Calculated properties

1. diffusion of the Ni vacancy along the Σ9 (221)[1-10] symmetric tilt grain boundary in CsCl-type NiAl: RPBE (remark: not checked against measurements) defect segregation energy, E_seg, from the NiAl bulk to the boundary (negative for attraction) -0.13 eV